- AlN(0001), with NH2 on three in four of the top Al atoms and NH3 on the rest, carrying the product of N-H* + RuO4 → N-RuO3(OH)*, reaction RuO3(OH)* + H2 → RuHO2(OH)2*, at a gas pressure of 10 Pa, in a 1.00 nm² simulation cell: transition-state theory on rev-vdW-DF2//r²SCAN+rVV10 (remark: not checked against measurements; other bonds change too; the polar slab has an unscreened field; the product can fall back, so it assumes a further step that takes 1 s; the reference surface relaxed to a lower form; the surface rearranged as it relaxed; with estimated vibrations) log10 of the site-normalised net rate (s⁻¹) at 150 °C, parallel reactions not considered -20.8, log10 of the site-normalised net rate (s⁻¹) at 250 °C, parallel reactions not considered -17.9, log10 of the site-normalised net rate (s⁻¹) at 350 °C, parallel reactions not considered -16.7, log10 of the site-normalised net rate (s⁻¹) at 450 °C, parallel reactions not considered -15.8